We ran DFT (r2SCAN) on orthorhombic Ca<sub>3</sub>Fe<sub>8</sub>Ge<sub>2</sub>As<sub>6</sub> (No. 38) and found that its net magnetic moment is 0.00 μB/atom.
We ran r²SCAN+U+rVV10 on rhombohedral ordered W<sub>0.5</sub>Mo<sub>0.5</sub>Cl<sub>3</sub> (No. 146) and found that its net magnetic moment is 0.00 μB/atom.